Simulation summary

Task: estimate the HSE06 result for N on O's site with added H near the interface of amorphous Al2O3 on amorphous In3GaZn2O8 (6.9 Å into the amorphous In3GaZn2O8 from interface 1) (remark: one site in one model; includes a wider rearrangement of the stack; not checked against measurements).
Answer: binding energy Eb referenced to an isolated H atom, positive for a bound state, with the defect charge unchanged at +3 3.22 eV and binding energy Eb referenced to an isolated H atom, positive for a bound state, with the defect charge unchanged at +1 3.68 eV

Q: What does r2SCAN give for V_O–H complex near the a-HfO₂/a-Al₂O₃ interface (1.9 Å into the a-Al₂O₃ from interface 1) (remark: one site in one model; a lower structure may be missing; not checked against measurements)?
A: The H binding energy with EF at midgap of a-HfO₂ (free-atom reference, positive = bound) is 2.72 eV.